PET-OMat-S (machine-learned potential) run on In3GaSb4 [Cm] (remark: without LO-TO splitting) finished: top zone-centre optical mode = 187 cm⁻¹
PBEsol run on tetragonal BaMnAu₂ [P4/mmm, #123], +0.5% biaxial strain in the (110) plane finished: unit cell dimension a = 3.432 Å, lattice parameter c = 7.524 Å, mass per unit volume = 10.98 g/cm3, average nearest-neighbor distance = 2.939 Å, shortest Au–neighbor distance in the first coordination shell = 2.793 Å, distance from Au to its farthest first-shell neighbor = 2.812 Å